DFT results

DFT-r2SCAN predicts that TiMo [Pm-3m] has a ρ of 7.595 g cm⁻³, a mean nearest-neighbour distance of 2.733 angstrom, a Mo–neighbour distance averaged over the 8 closest atoms of 2.733 angstrom and a Ti–neighbour distance averaged over the 8 closest atoms of 2.733 angstrom.

DFT-r2SCAN predicts that Pd3Au4Cu [C2/m] has a density of electronic states g(E) within roughly 0.2 eV on either side of the Fermi level of 0.346 states/eV per atom.

PBEsol+DMFT predicts that the (100) surface of YNbSn [P4/nmm] (6.2 Å film) has a largest long-lived d-shell local moment in the paramagnetic state of 0.273 μ_B, a max. d-shell μ_inst of 1.829 μ_B and a quasi-particle mass in units of the bare band mass of 1.098.

DFT-PBEsol predicts that a neutral hydrogen interstitial defect (H_i) in SrPtO3 [Cmcm] (supercell of 30 atoms) (remark: doubtful: the moment doesn't fit the electron count, so bands are partly filled on this k-mesh) has a total spin magnetic moment of the cell of 0.744 μ_B and a largest local magnetic moment (spin contribution) of 0.180 μ_B.